Relaxed structures from a DFT study of these cases:
- interstitial C in Al3Ni (Pnma)
- interstitial C next to a vacancy of Al in Al3Ni (Pnma)
- off-center C on Al's site in Al3Ni (Pnma)
- interstitial C next to a vacancy of Ni in Al3Ni (Pnma)

They can include metastable forms and reference structures, such as a clean host or a free molecule. Learned potentials proposed many of the starting structures, and made any amorphous part.

A periodic cell (Al144CNi47), relaxed in r2SCAN:
192
Lattice="0 -14.6165 0 -13.161 -7.3082 0 0 -7.3082 -14.3095" pbc="T T T"
Ni -10.653 -27.406 -13.971
Al -6.623 -23.743 -13.954
Ni -10.702 -20.098 -14.029
Ni -4.152 -20.098 -14.036
Al -6.623 -16.453 -13.954
Ni -4.031 -12.789 -14.047
Al -0.039 -16.451 -13.918
Al -0.039 -9.128 -13.918
Al -8.727 -21.538 -13.653
Al -2.164 -21.51 -13.663
Al -8.727 -18.657 -13.653
Al -2.164 -18.686 -13.663
Al -2.101 -14.221 -13.675
Al -2.101 -11.358 -13.675
Al -8.614 -26.05 -13.598
Al -8.614 -14.145 -13.598
C -7.095 -12.789 -13.314
Al -5.629 -14.136 -12.689
Al -5.629 -11.443 -12.689
Al -12.052 -25.999 -12.551
Al -12.037 -21.517 -12.573
Al -5.477 -21.537 -12.578
Al -12.037 -18.679 -12.573
Al -5.477 -18.658 -12.578
Al -12.052 -14.196 -12.551
Al -9.898 -23.803 -12.31
Al -9.898 -16.392 -12.31
Al -3.357 -16.426 -12.326
Al -3.357 -9.153 -12.326
Ni -7.44 -20.098 -12.186
Ni -0.871 -20.098 -12.181
Ni -0.856 -12.789 -12.178
Ni -12.286 -23.765 -11.659
Ni -12.286 -16.431 -11.659
Ni -5.76 -16.378 -11.697
Ni -5.76 -9.201 -11.697
Al -3.308 -12.789 -11.596
Al -9.815 -20.098 -11.52
Al -3.265 -20.098 -11.531
Al -9.796 -12.789 -11.476
Al -7.703 -22.351 -11.264
Al -1.132 -17.852 -11.28
Al -7.703 -17.845 -11.264
Al -1.113 -15.034 -11.271
Al -1.113 -10.545 -11.271
Al -1.132 -7.727 -11.28
Al -7.745 -15.014 -11.177
Al -7.745 -10.565 -11.177
Al -11.009 -22.33 -10.178
Al -11.009 -17.865 -10.178
Al -4.444 -17.84 -10.199
Al -4.475 -15 -10.229
Al -4.475 -10.578 -10.229
Al -4.444 -7.738 -10.199
Al -11.007 -25.154 -10.142
Al -11.007 -15.042 -10.142
Al -13.119 -20.098 -9.928
Al -6.518 -20.098 -9.947
Al -13.107 -12.789 -9.932
Al -6.62 -12.789 -9.905
Ni -9.033 -23.717 -9.757
Ni -9.033 -16.479 -9.757
Ni -2.454 -16.436 -9.816
Ni -2.454 -9.143 -9.816
Ni -10.747 -20.098 -9.263
Ni -4.152 -20.098 -9.275
Ni -4.188 -12.789 -9.314
Ni -10.737 -12.789 -9.25
Al -6.649 -16.468 -9.104
Al -0.08 -16.454 -9.128
Al -6.649 -9.11 -9.104
Al -0.08 -9.125 -9.128
Al -8.761 -21.493 -8.893
Al -8.761 -18.703 -8.893
Al -2.185 -18.678 -8.904
Al -8.756 -14.202 -8.885
Al -2.216 -14.198 -8.91
Al -8.756 -11.377 -8.885
Al -2.216 -11.381 -8.91
Al -2.185 -6.901 -8.904
Al -12.055 -21.514 -7.793
Al -5.461 -21.516 -7.807
Al -12.055 -18.681 -7.793
Al -5.461 -18.679 -7.807
Al -12.055 -14.202 -7.782
Al -5.462 -14.206 -7.801
Al -12.055 -11.377 -7.782
Al -5.462 -11.373 -7.801
Al -3.367 -16.434 -7.572
Al -3.367 -9.145 -7.572
Al -9.951 -23.741 -7.538
Al -9.951 -16.454 -7.538
Ni -7.441 -20.098 -7.415
Ni -7.445 -12.789 -7.391
Ni -0.879 -12.789 -7.435
Ni -0.868 -5.481 -7.426
Ni -12.321 -23.751 -6.878
Ni -12.321 -16.444 -6.878
Ni -5.727 -16.442 -6.864
Ni -5.727 -9.136 -6.864
Al -9.824 -20.098 -6.752
Al -3.237 -5.481 -6.771
Al -9.819 -12.789 -6.743
Al -3.241 -12.789 -6.746
Al -7.707 -17.851 -6.531
Al -1.14 -17.857 -6.517
Al -7.706 -15.027 -6.505
Al -1.138 -15.024 -6.516
Al -7.706 -10.551 -6.505
Al -1.138 -10.555 -6.516
Al -7.707 -7.728 -6.531
Al -1.14 -7.722 -6.517
Al -11.014 -22.338 -5.405
Al -11.014 -17.857 -5.405
Al -4.387 -17.86 -5.438
Al -11 -15.028 -5.408
Al -4.408 -15.023 -5.41
Al -11 -10.551 -5.408
Al -4.408 -10.556 -5.41
Al -4.387 -7.719 -5.438
Al -13.105 -20.098 -5.171
Al -6.507 -20.098 -5.188
Al -13.1 -12.789 -5.171
Al -6.513 -12.789 -5.159
Ni -9.021 -16.445 -5.044
Ni -2.431 -16.439 -5.034
Ni -9.021 -9.134 -5.044
Ni -2.431 -9.14 -5.034
Ni -10.736 -20.098 -4.505
Ni -10.728 -12.789 -4.497
Ni -4.135 -12.789 -4.49
Ni -4.131 -5.481 -4.515
Al -6.638 -16.438 -4.376
Al -0.061 -16.443 -4.358
Al -6.638 -9.141 -4.376
Al -0.061 -9.136 -4.358
Al -8.765 -21.506 -4.173
Al -8.765 -18.69 -4.173
Al -8.757 -14.203 -4.126
Al -2.158 -14.199 -4.122
Al -8.757 -11.376 -4.126
Al -2.158 -11.379 -4.122
Al -2.158 -6.898 -4.129
Al -2.158 -4.064 -4.129
Al -5.426 -18.653 -3.067
Al -5.426 -6.926 -3.067
Al -12.018 -21.511 -3.009
Al -12.018 -18.685 -3.009
Al -12.021 -14.21 -3.02
Al -5.451 -14.2 -3.027
Al -12.021 -11.369 -3.02
Al -5.451 -11.379 -3.027
Al -9.941 -16.45 -2.796
Al -3.343 -16.436 -2.788
Al -9.941 -9.129 -2.796
Al -3.343 -9.143 -2.788
Ni -7.422 -20.098 -2.748
Ni -7.433 -12.789 -2.657
Ni -0.837 -5.481 -2.662
Ni -0.839 -12.789 -2.637
Ni -12.293 -16.45 -2.1
Ni -5.721 -16.435 -2.125
Ni -12.293 -9.128 -2.1
Ni -5.721 -9.144 -2.125
Al -9.773 -20.098 -1.968
Al -9.801 -12.789 -1.975
Al -3.223 -12.789 -1.981
Al -3.211 -5.481 -2.006
Al -7.725 -17.838 -1.824
Al -7.725 -7.741 -1.824
Al -1.108 -7.726 -1.752
Al -1.108 -3.236 -1.752
Al -7.713 -15.024 -1.748
Al -1.11 -15.024 -1.738
Al -7.713 -10.554 -1.748
Al -1.11 -10.555 -1.738
Al -6.21 -5.481 -0.761
Al -10.946 -17.881 -0.62
Al -10.96 -15.043 -0.638
Al -4.405 -15.025 -0.648
Al -4.405 -10.554 -0.648
Al -10.96 -10.536 -0.638
Al -10.946 -7.698 -0.62
Al -4.364 -7.731 -0.642
Al -4.364 -3.231 -0.642
Al -13.057 -20.098 -0.393
Al -13.066 -12.789 -0.418
Al -6.528 -12.789 -0.401
Ni -8.981 -16.49 -0.262
Ni -8.981 -9.089 -0.262
Ni -2.42 -9.145 -0.269
Ni -2.42 -1.817 -0.269

A periodic cell (Al144CNi47), relaxed in r2SCAN:
192
Lattice="0 -14.6165 0 -13.161 -7.3082 0 0 -7.3082 -14.3095" pbc="T T T"
Ni -10.567 -27.414 -13.951
Ni -10.737 -20.113 -14.048
Ni -4.118 -20.098 -14.047
Al -6.646 -16.473 -13.956
Ni -4.232 -12.785 -13.988
Al -6.622 -23.703 -13.916
Al -0.03 -16.496 -13.914
Al -0.051 -9.109 -13.914
Al -8.735 -21.502 -13.677
Al -2.138 -21.505 -13.674
Al -8.75 -18.701 -13.692
Al -2.143 -18.686 -13.676
Al -8.611 -14.287 -13.692
Al -2.192 -14.205 -13.654
Al -2.192 -11.373 -13.659
Al -8.537 -26.057 -13.586
Al -5.484 -14.305 -12.65
Al -12.051 -21.519 -12.571
Al -5.439 -21.479 -12.568
Al -12.039 -18.684 -12.566
Al -5.446 -18.684 -12.581
Al -5.719 -11.417 -12.592
Al -11.965 -26.013 -12.529
Al -11.997 -14.186 -12.547
Al -9.924 -16.454 -12.363
Al -9.972 -23.687 -12.341
Al -3.356 -16.438 -12.331
Al -3.335 -9.103 -12.323
Ni -7.431 -20.076 -12.204
Ni -0.822 -20.088 -12.201
Ni -0.871 -12.784 -12.194
C -7.563 -12.056 -11.8
Ni -12.306 -23.758 -11.651
Ni -5.704 -23.696 -11.68
Ni -5.735 -16.47 -11.678
Ni -12.277 -16.424 -11.666
Al -3.316 -12.78 -11.577
Al -9.821 -20.106 -11.531
Al -3.205 -20.087 -11.523
Al -9.523 -12.846 -11.506
Al -7.713 -17.877 -11.279
Al -1.119 -17.849 -11.292
Al -7.718 -15.119 -11.28
Al -1.129 -15.025 -11.277
Al -1.117 -10.539 -11.283
Al -1.109 -7.712 -11.285
Al -7.699 -22.23 -11.239
Al -7.716 -10.219 -11.212
Al -10.969 -25.138 -10.175
Al -11.025 -22.319 -10.163
Al -11.011 -17.867 -10.179
Al -4.409 -17.856 -10.184
Al -10.979 -15.05 -10.156
Al -4.467 -15.031 -10.207
Al -4.454 -10.528 -10.235
Al -4.413 -7.691 -10.178
Al -6.629 -12.829 -10.091
Al -13.13 -20.087 -9.933
Al -6.505 -20.074 -9.924
Al -13.08 -12.784 -9.949
Ni -9.027 -16.497 -9.782
Ni -2.445 -16.43 -9.81
Ni -2.447 -9.134 -9.821
Ni -9.041 -23.681 -9.739
Ni -4.235 -12.775 -9.356
Ni -10.753 -20.091 -9.266
Ni -4.124 -20.084 -9.266
Ni -10.686 -12.783 -9.332
Al -6.648 -16.494 -9.116
Al -0.071 -16.454 -9.135
Al -0.076 -9.124 -9.137
Al -6.635 -9.041 -9.085
Al -8.772 -21.471 -8.87
Al -8.761 -18.701 -8.889
Al -2.152 -18.669 -8.903
Al -8.711 -14.212 -8.947
Al -2.228 -14.185 -8.913
Al -2.229 -11.377 -8.915
Al -8.778 -11.321 -8.853
Al -2.154 -6.896 -8.9
Al -5.492 -11.356 -7.853
Al -12.063 -21.506 -7.788
Al -5.44 -21.487 -7.779
Al -12.06 -18.682 -7.794
Al -5.445 -18.681 -7.785
Al -12.027 -14.19 -7.811
Al -5.472 -14.204 -7.828
Al -12.018 -11.374 -7.812
Al -9.946 -16.443 -7.561
Al -3.361 -16.444 -7.563
Al -3.358 -9.13 -7.568
Al -9.951 -23.732 -7.517
Ni -7.435 -20.09 -7.404
Ni -7.446 -12.776 -7.45
Ni -0.89 -12.786 -7.438
Ni -0.839 -5.475 -7.433
Ni -12.322 -23.749 -6.883
Ni -12.314 -16.44 -6.899
Ni -5.728 -16.447 -6.87
Ni -5.722 -9.125 -6.862
Al -9.81 -12.8 -6.756
Al -3.261 -12.782 -6.762
Al -3.208 -5.468 -6.755
Al -9.824 -20.088 -6.746
Al -1.122 -17.86 -6.507
Al -7.709 -17.846 -6.531
Al -7.702 -15.018 -6.523
Al -1.146 -15.023 -6.518
Al -7.692 -10.554 -6.491
Al -1.143 -10.547 -6.526
Al -7.703 -7.725 -6.529
Al -1.12 -7.714 -6.508
Al -11.021 -22.34 -5.405
Al -11.012 -17.851 -5.415
Al -4.396 -17.853 -5.41
Al -11.006 -15.025 -5.42
Al -4.41 -15.018 -5.431
Al -11.008 -10.56 -5.41
Al -4.409 -10.563 -5.432
Al -4.385 -7.719 -5.418
Al -13.112 -20.093 -5.176
Al -6.507 -20.091 -5.179
Al -13.102 -12.791 -5.172
Al -6.522 -12.799 -5.182
Ni -9.02 -16.44 -5.048
Ni -2.435 -16.438 -5.031
Ni -9.024 -9.135 -5.041
Ni -2.428 -9.139 -5.032
Ni -10.743 -20.097 -4.51
Ni -10.731 -12.797 -4.497
Ni -4.144 -12.793 -4.502
Ni -4.132 -5.48 -4.506
Al -6.639 -16.445 -4.371
Al -0.066 -16.442 -4.361
Al -6.634 -9.131 -4.376
Al -0.059 -9.141 -4.36
Al -8.778 -21.507 -4.175
Al -8.766 -18.678 -4.154
Al -8.751 -14.211 -4.132
Al -2.165 -14.204 -4.118
Al -8.747 -11.395 -4.146
Al -2.161 -11.386 -4.13
Al -2.161 -6.899 -4.111
Al -2.16 -4.064 -4.116
Al -12.028 -21.514 -3.018
Al -12.017 -18.681 -3.018
Al -5.442 -18.676 -3.034
Al -12.046 -14.212 -3.02
Al -5.455 -14.215 -3.031
Al -12.055 -11.383 -3.027
Al -5.45 -11.386 -3.036
Al -5.435 -6.911 -3.045
Ni -7.431 -20.114 -2.771
Al -9.929 -16.457 -2.787
Al -3.352 -16.45 -2.778
Al -9.954 -9.173 -2.804
Al -3.344 -9.158 -2.796
Ni -7.433 -12.804 -2.654
Ni -0.833 -12.79 -2.632
Ni -0.87 -5.486 -2.63
Ni -12.29 -16.456 -2.099
Ni -5.733 -16.451 -2.104
Ni -5.726 -9.151 -2.126
Ni -12.304 -9.133 -2.103
Al -9.788 -20.105 -1.986
Al -9.816 -12.802 -1.992
Al -3.217 -12.788 -1.987
Al -3.256 -5.474 -1.965
Al -7.712 -15.043 -1.751
Al -7.704 -10.576 -1.777
Al -1.113 -10.555 -1.751
Al -7.727 -7.762 -1.823
Al -7.695 -17.9 -1.729
Al -1.119 -15.03 -1.742
Al -1.119 -7.727 -1.725
Al -1.124 -3.241 -1.728
Al -4.393 -10.562 -0.655
Al -4.374 -7.749 -0.679
Al -10.907 -17.893 -0.622
Al -10.974 -15.053 -0.638
Al -4.398 -15.026 -0.641
Al -11.012 -10.57 -0.649
Al -10.943 -7.709 -0.638
Al -6.464 -5.579 -0.612
Al -4.433 -3.237 -0.618
Al -13.013 -20.093 -0.384
Al -13.12 -12.786 -0.386
Al -6.496 -12.796 -0.415
Ni -9.022 -9.188 -0.325
Ni -2.415 -9.146 -0.269
Ni -2.436 -1.829 -0.264
Ni -8.978 -16.468 -0.227

A periodic cell (Al144CNi47), relaxed in r2SCAN:
192
Lattice="0 -14.6165 0 -13.161 -7.3082 0 0 -7.3082 -14.3095" pbc="T T T"
Ni -4.165 -12.789 -14.093
Ni -10.63 -27.406 -13.966
Ni -10.724 -20.098 -14.045
Ni -4.141 -20.098 -14.029
Al -6.653 -23.758 -13.927
Al -0.047 -16.457 -13.909
Al -6.653 -16.438 -13.927
Al -0.047 -9.122 -13.909
Al -8.636 -25.983 -13.714
Al -8.75 -21.52 -13.671
Al -2.157 -21.512 -13.666
Al -8.75 -18.675 -13.671
Al -2.157 -18.683 -13.666
Al -8.636 -14.213 -13.714
Al -2.181 -14.198 -13.659
Al -2.181 -11.381 -13.659
Al -5.44 -14.224 -12.661
Al -5.44 -11.355 -12.661
Al -12.046 -25.997 -12.557
Al -12.019 -21.516 -12.562
Al -5.471 -21.535 -12.566
Al -12.019 -18.679 -12.562
Al -5.471 -18.66 -12.566
Al -12.046 -14.199 -12.557
Al -9.898 -23.829 -12.34
Al -9.898 -16.367 -12.34
Al -3.37 -16.428 -12.327
Al -3.37 -9.151 -12.327
Ni -7.437 -20.098 -12.208
Ni -0.864 -20.098 -12.184
Ni -0.843 -12.789 -12.199
Ni -12.282 -23.764 -11.659
Ni -12.282 -16.431 -11.659
Ni -5.769 -16.383 -11.641
Ni -5.769 -9.196 -11.641
Al -9.798 -20.098 -11.523
Al -3.26 -20.098 -11.53
Al -9.796 -12.789 -11.511
Al -3.231 -12.789 -11.527
Al -7.719 -22.362 -11.29
Al -1.127 -17.853 -11.277
Al -7.719 -17.833 -11.29
Al -1.111 -15.032 -11.289
Al -7.761 -14.851 -11.293
Al -7.761 -10.727 -11.293
Al -1.111 -10.547 -11.289
Al -1.127 -7.726 -11.277
C -8.023 -12.789 -10.452
Al -6.058 -12.789 -10.42
Al -10.962 -22.354 -10.194
Al -10.962 -17.842 -10.194
Al -4.436 -17.845 -10.193
Al -4.38 -15.028 -10.178
Al -4.38 -10.551 -10.178
Al -4.436 -7.734 -10.193
Al -11.012 -25.185 -10.147
Al -11.012 -15.011 -10.147
Al -13.082 -20.098 -9.956
Al -6.535 -20.098 -9.961
Al -13.156 -12.789 -9.921
Ni -8.995 -23.822 -9.808
Ni -8.995 -16.373 -9.808
Ni -2.434 -16.444 -9.811
Ni -2.434 -9.135 -9.811
Ni -10.714 -20.098 -9.278
Ni -4.173 -20.098 -9.276
Ni -10.837 -12.789 -9.198
Ni -4.086 -12.789 -9.214
Al -6.645 -16.408 -9.147
Al -0.058 -16.434 -9.138
Al -6.645 -9.17 -9.147
Al -0.058 -9.145 -9.138
Al -8.738 -21.53 -8.913
Al -8.738 -18.666 -8.913
Al -2.199 -18.679 -8.893
Al -2.125 -14.214 -8.89
Al -8.712 -14.109 -8.909
Al -8.712 -11.47 -8.909
Al -2.125 -11.365 -8.89
Al -2.199 -6.9 -8.893
Al -12.037 -21.514 -7.812
Al -5.468 -21.525 -7.811
Al -12.037 -18.681 -7.812
Al -5.468 -18.67 -7.811
Al -12.085 -14.225 -7.77
Al -5.519 -14.166 -7.81
Al -12.085 -11.354 -7.77
Al -5.519 -11.413 -7.81
Al -9.956 -23.745 -7.571
Al -9.956 -16.45 -7.571
Al -3.353 -16.427 -7.56
Al -3.353 -9.152 -7.56
Ni -7.439 -20.098 -7.438
Ni -0.845 -12.789 -7.411
Ni -0.879 -5.481 -7.419
Ni -7.488 -12.789 -7.21
Ni -12.321 -23.742 -6.877
Ni -12.321 -16.454 -6.877
Ni -5.718 -16.437 -6.884
Ni -5.718 -9.142 -6.884
Al -9.81 -20.098 -6.771
Al -9.87 -12.789 -6.762
Al -3.227 -12.789 -6.751
Al -3.25 -5.481 -6.76
Al -1.148 -17.852 -6.508
Al -7.704 -17.846 -6.538
Al -7.696 -15.045 -6.523
Al -1.121 -15.019 -6.495
Al -1.121 -10.56 -6.495
Al -7.696 -10.534 -6.523
Al -7.704 -7.733 -6.538
Al -1.148 -7.726 -6.508
Al -11.005 -22.336 -5.416
Al -11.005 -17.86 -5.416
Al -4.407 -17.856 -5.427
Al -11.008 -15.034 -5.406
Al -4.414 -15.016 -5.417
Al -4.414 -10.563 -5.417
Al -11.008 -10.545 -5.406
Al -4.407 -7.723 -5.427
Al -13.099 -20.098 -5.159
Al -6.515 -20.098 -5.197
Al -13.117 -12.789 -5.165
Ni -9.02 -16.434 -5.056
Al -6.481 -12.789 -5.096
Ni -9.02 -9.145 -5.056
Ni -2.436 -16.437 -5.032
Ni -2.436 -9.141 -5.032
Ni -10.729 -20.098 -4.516
Ni -10.745 -12.789 -4.497
Ni -4.119 -12.789 -4.479
Ni -4.148 -5.481 -4.511
Al -6.639 -16.436 -4.371
Al -0.064 -16.438 -4.358
Al -6.639 -9.143 -4.371
Al -0.064 -9.141 -4.358
Al -8.761 -21.515 -4.169
Al -8.761 -18.68 -4.169
Al -8.745 -14.183 -4.163
Al -8.745 -11.396 -4.163
Al -2.156 -14.202 -4.112
Al -2.156 -11.376 -4.112
Al -2.172 -6.9 -4.122
Al -2.172 -4.062 -4.122
Al -12.022 -21.511 -3.021
Al -12.022 -18.685 -3.021
Al -5.454 -18.677 -3.049
Al -12.047 -14.205 -3.021
Al -5.44 -14.209 -3.007
Al -12.047 -11.374 -3.021
Al -5.44 -11.37 -3.007
Al -5.454 -6.902 -3.049
Al -9.939 -16.432 -2.804
Al -3.347 -16.425 -2.792
Al -3.347 -9.154 -2.792
Al -9.939 -9.146 -2.804
Ni -7.437 -20.098 -2.749
Ni -7.429 -12.789 -2.656
Ni -0.838 -12.789 -2.628
Ni -0.86 -5.481 -2.646
Ni -12.299 -16.451 -2.108
Ni -5.727 -16.449 -2.112
Ni -12.299 -9.128 -2.108
Ni -5.727 -9.13 -2.112
Al -9.798 -20.098 -1.99
Al -9.809 -12.789 -1.999
Al -3.217 -12.789 -1.964
Al -3.235 -5.481 -2.012
Al -7.714 -17.852 -1.794
Al -7.707 -15.019 -1.765
Al -7.707 -10.56 -1.765
Al -7.714 -7.727 -1.794
Al -1.112 -15.026 -1.733
Al -1.112 -10.552 -1.733
Al -1.124 -7.723 -1.735
Al -1.124 -3.24 -1.735
Al -4.373 -7.732 -0.688
Al -4.373 -3.23 -0.688
Al -10.96 -17.871 -0.632
Al -10.994 -15.023 -0.65
Al -4.408 -15.033 -0.63
Al -10.994 -10.556 -0.65
Al -4.408 -10.546 -0.63
Al -10.96 -7.707 -0.632
Al -6.496 -5.481 -0.552
Al -13.046 -20.098 -0.393
Al -13.102 -12.789 -0.393
Al -6.516 -12.789 -0.399
Ni -9.016 -16.425 -0.31
Ni -9.016 -9.154 -0.31
Ni -2.423 -9.138 -0.258
Ni -2.423 -1.825 -0.258
